Simulation summary

Formula; Symmetry; System; Functional; Remark; Result
low-density amorphous InGaZnO₄ (5.53 g/cm³); -; "O atom (bonded to 4 In; 3.87 Å from the defect) at an O vacancy (charge 0; the missing O was bonded to 1 In, 2 Ga and 1 Zn; nearest metals Zn at 1.5 Å, Ga at 1.7 Å, Ga at 2.3 Å, In at 2.4 Å and Ga at 3.7 Å)"; HSE06 on r2SCAN geometries; "such values missed their lab check; a learned potential made the glass"; NQCC C_Q for ¹⁷O -2.94 MHz
reaction BF₃(OH₂)(g) → BF₃(g) + H₂O(g); -; -; CCSD(T)//ωB97X-D3(BJ); not checked against measurements; dissociation energy at 0 K 0.28 eV
gaseous bis(tert-butylimido)bis(dimethylamido)molybdenum (Mo(NtBu)2(NMe2)2); -; "C atom (bonded to 3 H and N; one of 4 alike), isolated molecule"; r2SCAN on r2SCAN+rVV10 geometries; -; "atoms-in-molecules (AIM) charge on C in the ground state 0.39 e; Bader charge on C in the core-hole state, including the charge of the hole -0.74 e"
WO3; P21/c; interstitial Si, with the pure elements as reservoirs; rev-vdW-DF2 with HSE06 band edges; "a lower state may be missing; not checked against measurements"; "formation energy (EF = Eg/2) -6.52 eV; most stable charge state with the Fermi level at midgap 4 e"
Cu_Si at the (112)[11̄0] symmetric tilt grain boundary in C11b MoSi₂; -; one segregated atom for every 0.82 nm² of boundary; RPBE; not checked against measurements; solute-induced change in the work of separation per solute atom in the Rice-Wang model, lowest-energy site on either fracture surface (negative = embrittling) -0.02 eV
Ir(111) with adsorbed SiH₂F; -; -; rev-vdW-DF2; this method missed its lab check; E_f [HF(g)/SiH₄(g)/H₂(g) reference] -2.34 eV
YAG (yttrium aluminum garnet); Ia3̄d; tin atom occupying an aluminum lattice site, substitutional site 16a, coordination number 6 with O ligands, mean bond length at the site 1.92 Å; DD-RSH-CAM; this method missed its lab check; "maximum stable charge state, q_max 1 e; minimum stable charge q_min -1 e"
dissociative attachment of a free electron to AlHBr (gas phase, products AlBr⁻ and H); -; -; ωB97M-V//ωB97X-D3(BJ); not checked against measurements; thermodynamic threshold energy at 0 K 1.22 eV